DFT results

With r²SCAN, we obtain for Co2AsP3 in No. 4 (remark: without LO-TO splitting) a highest zone-center phonon of 477 cm-1.
Calculations on indium(III) bromide (InBr3) in No. 12 with r2SCAN+rVV10 with independent particles and HSE06's gap, at long wavelengths yield a long-wave birefringence by independent particles of 0.025 and a long-wave refractive index by independent particles of 2.00.
Calculations on PdBaLi6 in No. 44 with r²SCAN yield a volume of 24.9 Å³/atom.
With PBEsol, we obtain for LuAgMgS3 in R3m a density of 5.49 g/cm³.